{"compound": "W2Ru3Co3", "space_group": "P-6m2", "system": "neutral W-on-Co antisite, 24-atom cell, from the pure elements", "method": "r2SCAN meta-GGA", "E_form [eV]": 0.75}
{"compound": "Y8Ge5Te", "space_group": "I-4", "system": "neutral C interstitial, 28-atom cell, from the pure elements", "method": "DFT (PBEsol)", "E_form [eV]": 1.08}
{"compound": "AgScP2O7", "space_group": "C2, #5", "system": "neutral V_O (site 3 of 4), 33-atom cell, from the pure elements", "method": "MACE-MPA-0+D3(BJ) (machine-learned potential)", "E_form [eV]": 4.88}
{"compound": "SnTiMg2", "space_group": "P4/mmm, #123", "system": "neutral V_Sn, 32-atom cell, from the pure elements", "method": "MACE-MPA-0 (machine-learned potential)", "E_form [eV]": 2.46}
{"compound": "CdHg6Te7", "space_group": "R3m", "system": "neutral Te vacancy (site 2 of 7), 42-atom cell, from the pure elements", "method": "DFT (PBEsol)", "E_form [eV]": 1.60}
{"compound": "Al4Cu3PdLa2", "space_group": "P-4m2, #115", "system": "neutral La_Cu (4-fold site), 40-atom cell, from the pure elements", "method": "HSE06 hybrid DFT", "remark": "doubtful: it includes the strain energy of another functional's geometry", "E_form [eV]": 1.25}
{"compound": "AuNi2Sc", "space_group": "P4/mmm, #123", "system": "neutral Sc_Ni, 32-atom cell, from the pure elements", "method": "HSE06 hybrid DFT", "remark": "doubtful: it includes the strain energy of another functional's geometry", "E_form [eV]": 1.37}
{"compound": "Sn4GaMg3Sr2", "space_group": "P-4m2, #115", "system": "neutral B_i, 30-atom cell, from the pure elements", "method": "HSE06 hybrid DFT", "remark": "doubtful: it includes the strain energy of another functional's geometry", "E_form [eV]": 2.35}
{"compound": "half-Heusler RuHfSb", "system": "neutral Sb_Ru, 24-atom cell, from the pure elements", "method": "r2SCAN meta-GGA", "E_form [eV]": 0.74}
{"compound": "SnGe11", "space_group": "Pmm2, #25", "system": "neutral Ge_i, 24-atom cell, Ge-rich", "method": "r2SCAN meta-GGA", "E_form [eV]": 3.87}
{"compound": "Cd3HgSe4", "space_group": "Pmc21", "system": "neutral Hg-on-Cd antisite (site 1 of 2), 32-atom cell, from the pure elements", "method": "r²SCAN+D4", "E_form [eV]": 1.03}
{"compound": "Al5Ba3", "space_group": "P63/mmc, #194", "system": "neutral V_Ba (14-fold site), 32-atom cell, Al-rich", "method": "PBEsol+D3(BJ)", "remark": "doubtful: it includes the strain energy of another functional's geometry", "E_form [eV]": 2.28}